DFT results

When the etch step (*O)3SiF + H2O(g) → (*O)2SiF(OH) + *OH (H2O breaking the Si-O back bond) on amorphous SiO2 with an OH coverage of 4.1 nm⁻² (at a site where one Si atom starts bonded to F at 1.58, O at 1.60, O at 1.61, O at 1.64 Å, 1.45 nm² cell) is calculated with transition-state theory on rev-vdW-DF2//r2SCAN+rVV10 (remark: r2SCAN+rVV10 missed its lab check on barriers; a higher saddle may lie on the way; one patch of a glass that a learned potential made; one site of one small amorphous model; the reference surface relaxed to a lower form; the surface is metastable, as it has a lower form), the log10 of the rate of crossing the barrier in s⁻¹ (from the gas at 1 Torr, per free site, 25 °C) is -8.6, the log10 of the rate of crossing the barrier in s⁻¹ (from the gas at 1 Torr, per free site, 250 °C) is -4.4, the log10 of the rate of crossing the barrier in s⁻¹ (from the gas at 1 Torr, per free site, 600 °C) is -2.0, the log10 of the rate constant of crossing the barrier in s⁻¹ (from the adsorbed state, 25 °C) is -7.4, the log10 of the rate constant of crossing the barrier in s⁻¹ (from the adsorbed state, 250 °C) is 0.8 and the log10 of the rate constant of crossing the barrier in s⁻¹ (from the adsorbed state, 600 °C) is 5.2.

We ran transition-state theory on HSE06-D3(BJ)//r2SCAN+rVV10 with a ωB97M-V cluster correction on the reaction GeH3SiH3(g) + H* → SiH3* + GeH4(g) (exchange with a surface group; the molecule's Si atom gives one of its own H atoms to the leaving group, and takes the surface's) at a surface Si atom on H-covered Si(110) (1.25 nm² cell) (remark: not checked against measurements) and found that its log10 of the rate of crossing the barrier in s⁻¹ (from the gas at 1 Torr, per free site, 400 °C) is -10.3, its log10 of the rate of crossing the barrier in s⁻¹ (from the gas at 1 Torr, per free site, 600 °C) is -7.3, its log10 of the rate of crossing the barrier in s⁻¹ (from the gas at 1 Torr, per free site, 800 °C) is -5.3, its log10 of the rate of crossing the barrier in s⁻¹ (from the gas at 1 Torr, per free site, 1000 °C) is -4.0, its log10 of the rate constant of crossing the barrier in s⁻¹ (from the adsorbed state, 400 °C) is -2.2 and its log10 of the rate constant of crossing the barrier in s⁻¹ (from the adsorbed state, 600 °C) is 1.1.